Simulation summary

formula	space group	case	theory	density of states within about 0.4 eV of the Fermi level [states/eV per atom]
Sr2PdNiAs4	Pm	-	LDA	0.389
CaPt4Au8	C2/m	-	PBEsol	0.471
Zn3In2Ge3N8	Cmm2	O substituting for N (next to 1 In and 3 Zn), 1 in 16	HSE06	0.065
L12 AuCu₃	-	Au-site Sc (ScAu), 1 out of 8	rev-vdW-DF2	0.315
Ca₂MgCu₄Si₃	C222, no. 21	-	r²SCAN+SOC	0.384
TiVMo₆	P4/mmm, no. 123	vanadium-site W (W(V)), 1 out of 4	PBEsol	0.613
Ti₄MoRu₃	P4/mmm, no. 123	Ti-site Hf (HfTi) (next to 8 Ru), 1 out of 16	HSEsol	0.436
Ti₃FeAl₃Si₂	P31m, no. 157	Si-site Ni (NiSi), 1 out of 6	HSE12s	0.371